DFT results

Ba$_{16}$HgI$_{48}$Mn$_7$ (P-1) / r2SCAN+U+rVV10 (remark: or more) / m*$_e$ along the heaviest axis 50 m₀
RbLaSiS$_{4}$ (Pnma) / r2SCAN meta-GGA (remark: or more) / m*$_e$ along the heaviest axis 50 m₀ / largest principal effective mass of holes 50 m₀
Bi$_5$NaO$_{18}$Ta$_4$ (Cm) / r2SCAN+rVV10 (remark: or more) / m*$_e$ along the heaviest axis 50 m₀
O$_7$Pb$_3$Ti$_2$ (I4/mmm) / r2SCAN meta-GGA (remark: or more) / m*$_e$ along the heaviest axis 50 m₀